HSE06 gives interstitial F atom in the vicinity of the a-HfO₂/a-InGa₃Zn₂O₈ interface (0.1 Å into the amorphous HfO2 from interface 1, bonded to 1 Hf + 1 Zn at charge +1, bonded to 2 Hf + 1 Zn at charge -1) (remark: one site in one model; involves a charge at which the stack's own anions bond to each other; this method missed its lab check) a (+1/0) charge transition level above the VBM of amorphous InGa₃Zn₂O₈ of 1.25 eV, an E_CBM(a-InGa₃Zn₂O₈) − ε(+1/0) of 1.61 eV, a (+1/0) charge transition level above the VBM of amorphous HfO₂ of 0.69 eV and an E_CBM(a-HfO₂) − ε(+1/0) of 4.87 eV.
HISS predicts that interstitial O atom in the vicinity of the a-Al₂O₃/a-InGa₃Zn₂O₈ interface (5.8 Å into the amorphous InGa3Zn2O8 from interface 1, bonded to 1 O at charge +2, bonded to 1 Ga + 2 In + 1 Zn at charge -2) (remark: one site in one model; a metastable level in HSE06; the glass itself may hold the carrier; the defect moves or rebonds away from this site; its depth differs with its charge; the same calculation in HSE06 missed its lab check) has a (0/-1) charge transition level above the VBM of amorphous InGa₃Zn₂O₈ of 2.84 eV.